Simulation summary

G0W0 with spin-orbit coupling run on Tl3AsSe3 [R3m] finished: calculated band gap = 1.27 eV; vs lab value: band gap = 1.3 eV
r2SCAN run on Nb12As4O [I-42m], NSP calculation finished: density = 8.43 g/cm³, cohesive energy = 5.89 eV/atom, states at Fermi level = 0.341 per eV per atom
r2SCAN run on Ba3V6O17(O2) [P1] finished: calculated least direct gap = 2.04 eV
r2SCAN+U run on PbMnO4 [Pbcn] (remark: the magnetic order is undecided) finished: largest atomic moment = 2.56 μB, magnetisation = 0.51 T, lead of parallel spins over the best other order = -1 meV per magnetic atom
r2SCAN+rVV10 run on Mg2ZrTe4 [Cmmm] finished: density = 5.29 g/cm³, energy above competing phases = 62 meV/atom, cohesive energy = 3.78 eV/atom
LDA run on NiBi [Cmcm] finished: shear modulus = 37 GPa, Young's modulus = 99 GPa
r2SCAN+U run on VSbO5 [P4_12_12] finished: volume = 15.5 Å³/atom
r2SCAN run on Sc2SbAs [P4/nmm] finished: volume = 23.0 Å³/atom
r2SCAN+rVV10 run on LiBiO3 [Pnna] finished: net moment = 0.00 μB/atom
LDA run on Cu24Al7Sb [Pm-3m] finished: net moment = 0.00 μB/atom
r2SCAN run on Zn2SiO4 [I-42d], (101) surface finished: surface energy = 1.15 J/m2
r2SCAN run on Ni5Pt3 [R-3m] finished: density = 14.31 g/cm³, energy above competing phases = 25 meV/atom, cohesive energy = 5.12 eV/atom, states at Fermi level = 0.68 per eV per atom
r2SCAN run on Na3V4B10F2 [R-3m] finished: volume = 9.0 Å³/atom
r2SCAN+U run on CoHf(BO3)2 [R-3] finished: density = 5.98 g/cm³, energy above competing phases = 22 meV/atom
r2SCAN run on TlLa15O24 [R-3], (10-11) surface finished: surface energy = 0.85 J/m2
the study of a defect (r2SCAN, against HSE06's band edges, with one trapped carrier's self-interaction removed) run on BaSrScO3Cl [P-42_1m], substitutional lanthanum impurity at the strontium site finished: defect's formation energy in mid-gap, under the growth that favours it = -1.18 eV